Computed values

crystal; symmetry; system; theory; remark; result
hexagonal SrNiCuSi; P-6m2; gold substitutional on copper (Au_{Cu}), 1 in 8; DFT-PBEsol; -; density of electronic states g(E) within roughly 0.4 eV on either side of the Fermi level 0.492 states/eV per atom
IrCo2Ni; P-6m2; (11-20) surface, 3.9 Å film; DFT-PBEsol; -; workfunction 4.81 eV
Sn3S4Se2; C2/m; sheet, 1 layer; r²SCAN+D3(BJ); -; energy of cleavage 0.28 J/m2
cubic MgScCu2; Fm-3m; -; DFT-r2SCAN; -; density of electronic states g(E) within roughly 0.4 eV on either side of the Fermi level 0.592 states/eV per atom
tetragonal Mg4AgGa5; P4/mmm; (101) face, 8.9 Å film; DFT (LDA); -; density of electronic states g(E) within roughly 0.2 eV on either side of the Fermi level 0.394 states/eV per atom
KYbS2; -; (11-20) film, about 8 Å thick; DFT-r2SCAN; 4f levels left out; VBM depth below vacuum 4.75 eV
monoclinic ordered Cs1.5K0.5AgSb0.5As0.5; Pm; -; DFT-PBEsol; doubtful; static relative permittivity 12.5
hexagonal BeY3CrS7; P6_3; antimony substitutional on sulfur (Sb_{S}) (site 2 of 3), 1 in 14; DFT-r2SCAN; not the ground state; "net spin magnetisation per cell 5 μB; maximum site-projected spin moment 2.931 μB"
Au3Ga2Al; -; (001) film, about 10 Å thick ({001} on the underlying tetragonal axes), with Pt for the outermost Au; DFT-PBEsol; -; calculated bandgap 0.00 eV
monoclinic Ba2LaTaO6; C2/m; rubidium substitutional on barium (Rb_{Ba}), 25% Rb; DFT-PBEsol; -; "net spin magnetisation per cell 1 μB; maximum site-projected spin moment 0.257 μB"
CrRh5; P-62m; (10-10) surface, 12.0 Å film; DFT-r2SCAN; -; workfunction 4.43 eV
tetragonal Ti3FeIr2; P4/mmm; (110) face, 4.1 Å film; DFT-HSE06; -; calculated bandgap 0.00 eV
trigonal Mg3Cd3Se4Te2; P3m1; neutral cadmium-on-tellurium antisite (Cd_{Te}) (next to 4 Cd), 48-atom cell, from the pure elements; PET-OMat-S (machine-learned potential); -; ΔEf 2.52 eV
orthorhombic BaMgAuGa2; Imm2; -; MS2; doubtful: it includes the strain energy of another functional's geometry; E_form -0.51 eV per atom
rhombohedral NiCu2Al; R3m; (11-20) face, 7.9 Å film; DFT (LDA); doubtful: it includes the strain energy of another functional's geometry; surface energy per unit area 2.05 J/m2
monoclinic YAu6Al; C2/m; (010) face, 4.3 Å film; DFT-r2SCAN; -; surface energy per unit area 0.90 J/m2